Computed values

## LaSn₃–c-BN(110) interface
r²SCAN with HSE06 band edges results
remark: this method failed its lab check
φBn: 2.25 eV
φBp: 3.53 eV

## WC(101̄0) (P6̄m2)/SiC₂N₄(100) (Pn3̄m)
r²SCAN+rVV10 with HSE06 band edges results
remark: this method failed a lab check: a barrier's change between two metals on one substrate
φBn: 3.76 eV
φBp: 1.80 eV